First-principles data

We ran DFT-LDA on CuAgB2O4 in C2 and found that its electron effective mass m* is 0.84 m_0.